Computed values

Formula; Case; Method; Remark; Result
S substituting for Co at the coincidence interface of Si-terminated CoSi2(111) with N-terminated WC-type TaN(0001); substituting for Co 1.5 Å from the interface plane, one solute atom per 0.86 nm², matched at 7:12 surface cells, rotated by 10.9°, TaN strained by -2.2% and -2.2%; r2SCAN; "not checked against measurements; an idealized interface, with no sites tried inside the TaN; a lower structure may exist; the clean interface may be only metastable"; solute binding energy relative to a substitutional site in bulk CoSi2, negative if bound -0.43 eV
Cu-substituted Si site at the coincidence heterointerface of Si-terminated CoSi2(111) with body-centered cubic Ta(110); one solute atom per 1.22 nm², matched at 5:8 surface cells, rotated by 24.7°, Ta strained by 0.5% and -1.5%; PBEsol; "not checked against measurements; an idealized interface, with no sites tried inside the Ta"; minimum segregation energy over all sites, relative to a substitutional site in bulk CoSi2 (negative if bound) -0.78 eV
CoSi2(111)/wurtzite AlN(000-1) coincidence interface with Si and N terminations respectively, Cu on a Si site; one solute atom per 1.10 nm², matched at 9:13 surface cells, rotated by 13.9°, AlN strained by 0.7% and 0.7%; RPBE; "not checked against measurements; an idealized interface, with no sites tried inside the AlN"; minimum segregation energy over all sites, relative to a substitutional site in bulk CoSi2 (negative if bound) -1.16 eV